[r²SCAN on r²SCAN+rVV10 geometries] surface-hydroxylated m-HfO2(-111) (2.3 OH_t and 2.3 OH_br per nm²), intact adsorbed BH3, surface concentration Γ = 0.76 nm⁻²: shift of the vacuum level by the adsorbate (relative to the adsorbate-free surface) = 0.21 eV
[r²SCAN on r²SCAN+rVV10 geometries] α-cristobalite SiO2(101) surface with 2.4 OSi(CH3)3 and 2.4 OH groups per nm², intact adsorbed CF3COOH, surface concentration Γ = 0.61 nm⁻² (remark: one of several forms of this termination; at best metastable, as a reacted form is lower): shift of the vacuum level by the adsorbate (relative to the adsorbate-free surface) = 0.23 eV
[r²SCAN on r²SCAN+rVV10 geometries] Si0.5Ge0.5(100) with every Si–Ge dimer saturated by OH (on Si) and H (on Ge), adjacent dimers in a row oppositely oriented, adsorbed atomic O, surface concentration Γ = 0.82 nm⁻² (remark: one random arrangement of the alloy; a bond of the surface opens): shift of the vacuum level by the adsorbate (relative to the adsorbate-free surface) = -0.08 eV